Calculated properties

- RbAu3Se2 (space group P-3m1): GGA-PBEsol (remark: without LO-TO splitting) top zone-centre optical mode 247 1/cm
- Cs2Ag2HfSe4 (space group C222, #21): HSE average volume per atom 32.9 Å3/atom
- ZrTiZn2Si4 (space group P4mm): r²SCAN average volume per atom 15.0 Å3/atom
- K6OTe2 (space group P-3m1, #164): r²SCAN ρ_calc 2.853 g/cc, average nearest-neighbor distance 2.821 Å, unit-cell parameter a 7.570 Å, lattice parameter c 5.933 Å, average first-shell bond length around the K site 2.595 Å
- VW (space group Fd-3m, #227), +0.75% biaxial strain in the (111) plane: r²SCAN lowest zone-centre optic mode frequency (negative when imaginary) 189.8 1/cm
- La2CuAu (space group R-3m), on the lattice of La2PtAu: GGA-PBEsol density of states N(E) averaged over approximately EF ± 0.2 eV 1.693 states/eV per atom, mean Fermi velocity ⟨vF⟩ 2.009 10⁵ m/s, polarization-averaged intraband plasma energy 2.967 eV, in-plane Drude plasma frequency 2.748 eV, Drude plasma energy ħω_p along the c axis 3.365 eV, direction-averaged resistivity scaling figure of merit (ρ0λ) 17.58 10⁻¹⁶ Ω m²
- CaCu4In (space group F-43m), -1.5% uniaxial strain along [001]: HSE density of states N(E) averaged over approximately EF ± 0.2 eV 0.388 states/eV per atom, E(ε) − E(0) 0.943 meV/atom, σ (uniaxial, tension positive) -1.247 GPa
- SnGe3Si6 (space group Imm2, #44): GFN1-xTB (tight binding) lowest zone-centre optic mode frequency (negative when imaginary) 40.27 1/cm
- Zr2N2Se (space group P63/mmc, #194): HSE lowest zone-centre optic mode frequency (negative when imaginary) 72.61 1/cm
- Co2PtNi (space group I4/mmm, #139): HISS lowest zone-centre optic mode frequency (negative when imaginary) 134.3 1/cm
- Ta3VC4 (space group Pm-3m): BEEF-vdW density of states N(E) averaged over approximately EF ± 0.4 eV 0.465 states/eV per atom, isotropic shear modulus μ (Hill approximation) 205.7 GPa, aggregate Young's modulus Y (VRH) 506.6 GPa, highest phonon frequency at q = 0 for the cell used in the calculation 640.9 1/cm, energy of mixing ΔE_mix (reference states: TaC and VC, both in space group Fm-3m) 23.84 meV/atom, Hill-averaged Poisson ratio 0.231
- Sc2NiAl (space group P4/mmm, #123): PET-OMat-S (machine-learned potential) average volume per atom 17.7 Å3/atom
- ZnHfN2 (space group I-42d, #122): rSCAN (remark: doubtful: it includes the strain energy of another functional's geometry) energy relative to the P3m1 phase 98.50 meV/atom
- Ba2AlGa3Se8 (space group Pm, #6): r²SCAN heat of formation -1.35 eV atom⁻¹
- Zr6RhNi (space group Pm-3): GGA-PBEsol lowest zone-centre optic mode frequency (negative when imaginary) 94.17 1/cm
- zinc-blende gallium nitride: LDA calculated E_gap 1.77 eV [lab value: band gap = 3.23 eV (zincblende, 298 K)]